| Formula | Space group | Method | Remark | Highest zone-center phonon [cm-1] |
|---|---|---|---|---|
| SrMgLa₂ | No. 25 | PET-OMat-S (machine-learned potential) | without LO-TO splitting | 160 |